Simulation summary

Within RPBE//r²SCAN+rVV10, the reaction O-H* + SiH3(NiPr2) → O-SiH2(NiPr2)* + H2 (first ligand exchange) on OH-functionalized amorphous SiO2 (4.1 groups/nm²) (in-plane supercell area of 1.45 nm²) (remark: not checked against measurements; includes a rearrangement after desorption; one patch of a glass that a learned potential made) is found to have an energy required to desorb the gaseous product of -0.33 eV.
Within r²SCAN-D4//ωB97X-D3(BJ), the gas-phase dissociative ionization e⁻ + HfF(NMe2)2 → Hf(NMe2)2⁺ + F + 2 e⁻ (remark: not checked against measurements) is found to have a thermochemical threshold at 0 K of 12.57 eV.
SrNbO3 in Pnma (r2SCAN structure, axes a < c < b) was studied in LAK, where its average Fermi velocity equals 6.39 ×10⁵ m/s.
Within PBEsol ΔSCF on r²SCAN geometries, P on Ge's site next to interstitial O in zinc-blende SiGe in F-43m (an ordered alloy, charge -1, atom: O with 2 Si at 1.72 to 1.73 Å, part of the defect) (remark: such values missed their lab check; one k-point can split like atoms by about 0.3 eV) is found to have an O 1s binding energy minus that of interstitial oxygen in charge state 0 of -0.72 eV.